Simulation summary

HfO2 gate dielectric on GaAs / r2SCAN (remark: a learned potential made the glass; this method failed its lab check) / insulator density 8.912 g/cm³ / insulator's optical permittivity 4.128
Sb on a 3C-SiC(110) substrate / r²SCAN with HSE06 band edges (remark: this method failed its lab check) / electron barrier 0.73 eV / hole barrier 1.49 eV
RuSb on diamond(111) / r²SCAN with HSE06 band edges (remark: this method failed its lab check) / electron barrier 4.23 eV / hole barrier 1.06 eV
β′-TaRu(101)/orthorhombic Ag2GeO3(011) interface / r²SCAN+rVV10 / shortest distance across 1.89 Å / interface dipole -0.25 eV
Ga impurity on a mixed (Ge,Si) site at the interface between PtSi(110) and Si0.5Ge0.5(111), at a coverage of 1.25 × 10¹⁴ atoms cm⁻² / HSE06 (remark: an idealized interface; the same calculation in r2SCAN failed its lab check) / segregation energy (from the interior of Si0.5Ge0.5) -1.04 eV / segregation energy (from the interior of PtSi) 0.07 eV / partition energy (inside PtSi less inside Si0.5Ge0.5) -1.11 eV
SrSnO3–Sr0.5Ca0.5HfO3 heterointerface (substrate: SrSnO3(001)) / a dielectric-dependent hybrid + SOC / hole barrier from the first layer into the second -0.175 eV / computed first layer's gap 4.281 eV / computed second layer's gap 6.493 eV
crystalline Au3Cu on top of Al2O3 / r2SCAN (remark: a learned potential made the glass) / work function of the parted electrode 5.130 eV / unrelaxed work of separation 0.557 J/m²
Ge in place of Si at the interface of Ti5Si3(10-11) on Si(001), 0.56×10¹⁴ per cm² / r2SCAN (remark: the contact is strongly strained; an idealized interface; this method failed its lab check) / segregation energy (from the interior of Si) -0.03 eV / segregation energy (from the interior of Ti5Si3) -0.17 eV
orthorhombic CsO(011) with a tetragonal Co2B(101) overlayer / r²SCAN+rVV10 with HSE06 band edges (remark: this method failed a lab check: a barrier's change between two metals on one substrate) / electron barrier 2.45 eV / hole barrier 0.77 eV
Mn3Al on top of Al2O3 / r²SCAN with HSE06 band edges (remark: a learned potential made the glass; doubtful) / hole barrier 4.467 eV
tetragonal AlGaAs2(100) [zincblende (110)] with a D03 Fe3Al(110) overlayer / r²SCAN+rVV10 with HSE06 band edges (remark: this method failed a lab check: a barrier's change between two metals on one substrate) / electron barrier 0.56 eV / hole barrier 1.19 eV
Sr3Co on top of ZrO2 / r²SCAN with HSE06 band edges (remark: a learned potential made the glass; doubtful) / hole barrier 4.37 eV
Sr0.5Pb0.5SnO3–SrSn0.5Ti0.5O3 heterointerface (substrate: Sr0.5Pb0.5SnO3(001)) / a dielectric-dependent hybrid + SOC (remark: this method failed a lab check: barrier for electrons) / electron barrier from the first layer into the second 0.986 eV
P63mc InN(10-10) on Pm-3m SrTiO3(100) / HSE06 (remark: this method missed its lab check) / valence offset (film less substrate) 0.63 eV / conduction offset (film less substrate) -2.00 eV
tetragonal CdSnP2(101)/tetragonal ZnSnAs2(101), fit 3 / r²SCAN+rVV10 with HSE06 band edges (remark: not checked against measurements) / valence offset (film less substrate) -0.45 eV / conduction offset (film less substrate) 0.10 eV
PtTe on an AlGaAs2(001) substrate / r2SCAN / interface energy 0.66 J/m²
amorphous SiO2/largely crystalline HfO2 with an oxide layer of 75% W and 25% Pb / r2SCAN (remark: a learned potential made the glass) / threshold shift -0.523 V / added thickness 4.078 Å / energy per cation from its crystalline oxide -0.149 eV
V3Ge on Ge(110) / r²SCAN with HSE06 band edges / electron barrier 0.56 eV / hole barrier 0.09 eV
Mg incorporated on Ge or Si sites at the boundary between the Si0.75Ge0.25 layer and the underlying Si(110), at a coverage of 1.19 × 10¹⁴ atoms cm⁻² / HSE06 (remark: another sort of site lies lower; the alloy is an ordered stand-in) / energy relative to the main interface site (in place of Si, in the interior of Si) 0.26 eV / energy relative to the main interface site (as an interstitial, in the interface) 0.02 eV / energy relative to the main interface site (in place of Si, in the first atomic layer of Si0.75Ge0.25) 0.01 eV / energy relative to the main interface site (in place of Si, in the second atomic layer of Si0.75Ge0.25) 0.00 eV / energy relative to the main interface site (in place of Si, in the interior of Si0.75Ge0.25) -0.04 eV
largely disordered Lu3Pt on top of HfSiO4, with 4.5 interfacial O atoms per nm² / r2SCAN (remark: a learned potential made the glass) / work function of the parted electrode 3.149 eV
Ti2Pd3 on a ZnO(0001) substrate / r2SCAN / interface energy -1.42 J/m²
trigonal SrZn2As2(0001) with a hexagonal Ru(0001) overlayer / r²SCAN+rVV10 with HSE06 band edges (remark: this method failed a lab check: a barrier's change between two metals on one substrate) / electron barrier 0.27 eV / hole barrier 0.81 eV
Cl as an interstitial at the interface of NiSi(001) on Si(001), 1.12×10¹⁴ per cm² / HSE06 (remark: another sort of site lies lower; an idealized interface; the same calculation in r2SCAN failed its lab check) / shift of the electron barrier (doped less clean) -0.15 eV
Rh(001) on Si3N4(0001) (α-silicon nitride structure) / r²SCAN+rVV10 (remark: this method failed its lab check) / work of separation 2.84 J/m² / work of adhesion (at most twice the metal's surface energy) 2.84 J/m² / contact angle 94 degrees